DFT results

With PBE0@PBE, we obtain for the neutral gallium vacancy (V_Ga) (site 1 of 2) in CaGa4O7 in C2/c, no. 15 (periodic cell with 24 atoms) (remark: doubtful) a computed widest gap near the Fermi level of 2.153 eV.